{"compound": "CsCl-type barium telluride", "system": "(110) face, BaTe-terminated, with BaTe beneath, from the bulk band edges", "method": "HSE06", "ionization energy [eV]": 4.1, "observed": "BaTe (cubic, Fm-3m): ionisation energy 4.8 eV (298 K, photoelectric threshold)"}
{"compound": "zinc sulfide", "space_group": "P3m1", "system": "Li substitutional on Zn, 1b position, fractional coordinates 1/3, 2/3, 0.13", "method": "DD-RSH-CAM", "remark": "further charges may be stable", "transition level above valence band (+1/0) [eV]": 0.37, "transition level below conduction band (+1/0) [eV]": 3.72, "transition level above valence band (0/-1) [eV]": 0.60, "transition level below conduction band (0/-1) [eV]": 3.50, "observed": "ZnS (phase not stated): defect level above the valence band 150 meV (for Li, acceptor)"}
{"compound": "rock-salt magnesium selenide", "system": "(100) face, MgSe-terminated, with MgSe beneath, from the bulk band edges", "method": "r²SCAN", "electron affinity [eV]": 3.0}
{"compound": "KYW2O8", "space_group": "C2/c", "system": "(22-1) surface, ending in half a plane of O over O, KWO, half a plane of O and YO", "method": "r²SCAN", "filled surface states above valence top [eV]": 0.24, "tensile surface stress averaged over directions [N/m]": 0.5}
{"compound": "Ba3Al3As5", "space_group": "R-3c", "system": "O substitutional on As, on the 18e position, fractional coordinates 0.63, 0, 0.25", "method": "HSE06", "transition level above valence band (+1/-1) [eV]": 1.56, "transition level below conduction band (+1/-1) [eV]": 0.39}
{"compound": "NbPd9Cu2", "space_group": "P4/mmm", "method": "r²SCAN", "computed band gap [eV]": 0.0}
{"compound": "gallium antimonide", "system": "interstitial S (S_i) diffusion, neutral", "method": "CCSD(T) embedded in RPA+", "remark": "The final single points moved r2SCAN's barrier by -0.23 eV, so it depends on the k-points, or on which electronic state a run finds", "migration barrier (in all three dimensions) [eV]": 0.78}
{"compound": "ordered Mg0.2Cd0.8Te", "space_group": "I-4m2", "system": "In substitutional on Cd, 4e site, x = 0, y = 0, z = 0.2, in the growth limit that most favours the defect", "method": "r²SCAN+rVV10 with HSE06 band edges", "remark": "further charges may be stable", "formation energy with Fermi level at valence band top (charge +1) [eV]": -0.90, "formation energy with Fermi level at valence band top (charge -1) [eV]": 2.75}
{"compound": "GeSi64", "space_group": "P-43m", "system": "(111) face, terminated by 16 Si, with Si beneath", "method": "r²SCAN", "work function [eV]": 5.0}
{"compound": "BiMg2O2(PO4)", "space_group": "Pnma", "system": "N substitutional on O, 4c (0.26, 0.25, 0.31)", "method": "r²SCAN with HSE06 band edges", "unpaired electrons (charge +1)": 2, "unpaired electrons (charge 0)": 1, "unpaired electrons (charge -1)": 0.00}
{"compound": "MgCoP4O12", "space_group": "C2/c", "system": "(001) face, terminated by 2 O, with O beneath, from the bulk band edges", "method": "r²SCAN+U", "electron affinity [eV]": 4.9}
{"compound": "SrNb4O6", "space_group": "P4/mmm", "system": "(101) surface, ending in Sr (out of SrNb) over O (out of NbO2) and NbO2", "method": "r²SCAN", "work function [eV]": 2.1}
{"compound": "AgIn(SO4)2", "space_group": "C2/m", "system": "Ag-on-In antisite defect", "method": "r²SCAN with HSE06 band edges", "remark": "further charges may be stable", "zero phonon line (electron capture at charge -1) [eV]": 1.50, "relaxation energy (electron capture at charge -1) [eV]": 1.17, "mean phonon energy (electron capture at charge -1) [meV]": 74, "lower bound on the Huang Rhys factor (electron capture at charge -1)": 15.9, "classical barrier to nonradiative capture (electron capture at charge -1) [eV]": 0.02}
{"compound": "magnesium germanium nitride", "space_group": "Cm", "system": "Al substitutional on Mg, Wyckoff position 2a at (0, 0, 0), chemical potentials set by the host's decomposition phases", "method": "r²SCAN with HSE06 band edges", "formation energy with Fermi level at valence band top (charge +1) [eV]": -1.20, "formation energy with Fermi level at valence band top (charge 0) [eV]": 1.52}
{"compound": "monoclinic HfO2", "space_group": "P21/c", "system": "Si on Hf's site next to interstitial O", "method": "PBE0", "binding energy (positive if they attract) (Si_Hf(0) + O_i(+2) → Si_Hf–O_i(+2)) [eV]": 0.85, "binding energy (positive if they attract) (Si_Hf(0) + O_i(+1) → Si_Hf–O_i(+1)) [eV]": 1.20, "binding energy (positive if they attract) (Si_Hf(0) + O_i(0) → Si_Hf–O_i(0)) [eV]": 0.95, "binding energy (positive if they attract) (Si_Hf(0) + O_i(-2) → Si_Hf–O_i(-2)) [eV]": 0.97}
{"compound": "BaNb2V2O11", "space_group": "R-3m", "system": "(01-12) face, terminated by half a plane of O, with O beneath", "method": "r²SCAN", "filled surface states above valence top [eV]": 0.81, "tensile surface stress averaged over directions [N/m]": -1.3}
{"compound": "magnesium oxide", "system": "defect pair of a N substitutional on O and a N substitutional on O", "method": "PBE0", "remark": "N_O–N_O(+4) may not be converged", "binding energy (positive if they attract) (N_O(+1) + N_O(+3) → N_O–N_O(+4)) [eV]": 3.78}
{"compound": "SrSn2As2", "space_group": "R-3m", "system": "(0001) face, Sn-terminated, with As beneath", "method": "r²SCAN+rVV10", "outer atoms move out from slab middle (Sn) [Å]": 0.04}
{"compound": "CdC4N2H4Cl2", "space_group": "C2/m", "system": "vacant N site", "method": "r²SCAN+rVV10 with HSE06 band edges", "transition level above valence band (0/-1) [eV]": 2.71, "transition level below conduction band (0/-1) [eV]": 1.14}
{"compound": "Nb2PdSe6", "space_group": "C2/m", "method": "r²SCAN+rVV10", "layer thickness between outermost nuclei [Å]": 3.89, "layer spacing in the crystal [Å]": 6.21, "shortest contact between layers [Å]": 3.51}
{"compound": "alpha-arsenic telluride", "space_group": "C2/m", "system": "Zr substitutional on As, 4i site at (0.29, 0, 0.86)", "method": "HSE06", "remark": "further charges may be stable", "transition level above valence band (+1/-1) [eV]": 0.72, "transition level below conduction band (+1/-1) [eV]": 0.02}
{"compound": "BaSi2P2", "space_group": "P42mc", "system": "Ge on P's site", "method": "r²SCAN with HSE06 band edges", "unpaired electrons (charge 0)": 1, "unpaired electrons (charge -1)": 0.00}
{"compound": "cuprite (cuprous oxide)", "system": "Pm substitutional on Cu, in the growth limit that most favours this defect", "method": "r²SCAN with HSE06 band edges", "remark": "further charges may be stable", "formation energy with Fermi level in mid gap [eV]": 3.55}
{"compound": "rhombohedral lanthanum aluminate", "system": "(10-11) face, terminated by half a plane of LaO, with O beneath, from the bulk band edges", "method": "HSE06", "ionization energy [eV]": 6.8}